Computed values

| Compound | Symmetry | Case | Functional | Remark | Result |
|---|---|---|---|---|---|
| SnBrI | - | two-dimensional crystal, in the PbBrI lattice | PBE | doubtful | electron affinity χ 4.36 eV |
| NbMoTe4 | P-6m2 | - | rev-vdW-DF2 | - | lattice constant a 3.604 Å; c-axis length 13.80 Å; calculated density 7.481 g/cm3; average nearest-neighbor distance 2.768 Å; shortest bond length from Nb to its first coordination sphere 2.792 Å; maximum distance from Nb to its first-shell neighbors 2.792 Å |
| monoclinic ordered CdTe<sub>0.5</sub>Se<sub>0.5</sub> | Cm, no. 8 | uniaxial strain ∥ [010]: +3%, transverse dimensions constant | r2SCAN+D3(BJ) | - | electron effective mass m* 0.09 m₀ |
| rocksalt SrTe | Fm-3m, no. 225 | uniaxial strain ∥ [001]: -1.2% | SevenNet-0 (machine-learned potential) | - | average volume per atom 37.8 Å^3/atom |